Calculated properties

1. TaVSi2As2 [P4mm]: MS2 mean density of states in a window of roughly ±0.2 eV centred on E_F 0.241 states/eV per atom
2. BaRh3Sn2 [P6/mmm]: HISS (remark: doubtful: differences from other cells or methods may come from unequal k-meshes, smearings or other settings) mean density of states in a window of roughly ±0.2 eV centred on E_F 0.299 states/eV per atom